First-principles data

Q: What does DFT-PBEsol give for Ta3Te4 [P63/m]?
A: The lowest ω_opt(Γ) (< 0 if imaginary) is 50.71 cm^-1.

Task: estimate the r2SCAN0 result for Sc substituting for Al in AlN [P42/mnm] (1 in 32).
Answer: calculated max. energy gap near E_F 6.221 eV and calculated E_gap (HOMO-LUMO) 6.221 eV
In experiments on undoped AlN (wurtzite, P63mc), the band gap is 6.2 eV (300 K, direct).

Q: What does DFT-PBEsol give for a Pt_Ag center (site 4 of 4) in monoclinic Ag4HgGe2S7 [Cc, no. 9] (1/8 substitution) (remark: doubtful)?
A: The net magnetic moment of the simulation cell (spin only) is 0.332 Bohr magnetons and the largest single-site spin moment (m_max) is 0.114 Bohr magnetons.

Q: What does r2SCAN+SOC give for the (110) surface of Hf5C4N [I4/m] (10.3 Å film) (remark: doubtful: it includes the strain energy of another functional's geometry)?
A: The γ_surf is 2.9 J m⁻².